DFT results

single Hf-for-Ni substitution 4.0 Å under the mixed Ni–Si termination of NiSi(111), axes b < a < c by RPBE on rescaled rev-vdW-DF2 geometries (remark: the same calculation in rev-vdW-DF2 missed its lab check on pure metals; metastable, as a structure with a displaced host atom lies lower) => formation energy of substitutional Hf on the Ni site, referenced to solid Hf and ferromagnetic solid Ni 1.83 eV
tetragonal P42/nmc HfO2 with La substituting 6.25% of the cation sites and charge-compensating vacancies on 1.56% of the O sites, clamped to the polar phase's (001) plane at -1% biaxial strain, in its own lowest orientation, one quasi-random Hf30La2O63 cell by r2SCAN+rVV10 (remark: the tetragonal cell is distorted, and is tetragonal only on average) => theoretical density 10.300 g/cm³, ω_eff of the polar phonons 262 cm^-1
CH2NH adsorbed on Si-terminated NiSi2(111) by detailed balance with unit sticking on RPBE//rev-vdW-DF2 (remark: the same calculation in rev-vdW-DF2 missed its lab check on binding energies) => log10 of the thermal desorption rate constant k_des in s⁻¹ at 200 °C 9.7, log10 of the thermal desorption rate constant k_des in s⁻¹ at 300 °C 11.0, log10 of the thermal desorption rate constant k_des in s⁻¹ at 400 °C 11.9
bare Cu(111), one impact of a neutral 5 eV H atom, incident along the normal, on a line that passes 0.71 Å from Cu at the top and 1.90 Å from Cu at the top, slab at 0 K, depths below the host's highest atom, negative above it by r2SCAN molecular dynamics (remark: the total energy wasn't well conserved; one trajectory, not a mean; leaves out the loss to the electrons, which may be larger) => E_kin of the projectile at 9.8 fs 6.06 eV, E_kin of the projectile at 11.7 fs 5.66 eV, E_kin of the projectile at 13.5 fs 6.56 eV, E_kin of the projectile at 15.9 fs 3.56 eV, E_kin of the projectile at 17.9 fs 6.85 eV, E_kin of the projectile at 19.6 fs 6.12 eV
aqueous [Hf(C3H2O4)(H2O)6]²⁺ ion, square antiprismatic, singlet, ligand bound by 2 carboxyl O; ligand, in any protonation state: malonate by ωB97M-V/SMD//B3LYP-D4 with no outer waters => Wiberg bond order, Hf–carboxyl O (minimum) 0.60, highest Hf–O(carboxyl) Wiberg bond order 0.62, lowest Hf–O(H2O) WBI 0.34, max Wiberg BO for Hf–aqua bonds 0.41
cleavage of the SiH2(NCO)–H bond in gas-phase SiH3(NCO) by r2SCAN-D4//ωB97X-D3(BJ) (remark: not checked against measurements) => energy required to break the bond at T = 0 K 3.70 eV
amorphous ternary oxide containing indium and zinc in a mole ratio of 1 to 2, O atom (bonded to 1 In and 3 Zn; 3.82 Å from the defect) at interstitial H (charge +1; as a hydroxyl; nearest metals Zn at 2.5 Å, Zn at 2.6 Å, In at 2.6 Å, In at 2.6 Å and Zn at 2.8 Å) by LAK on r2SCAN geometries (remark: such values missed their lab check; a learned potential made the glass) => C_Q(¹⁷O) 1.88 MHz
layered hexagonal phase of Al0.75Sc0.25N with a boron cation fraction of 8.33%, constrained to stay flat, stress-free, one quasi-random Al32Sc12B4N48 cell by r2SCAN+rVV10 (remark: not checked against measurements) => energy relative to the wurtzite phase 157.8 meV per formula unit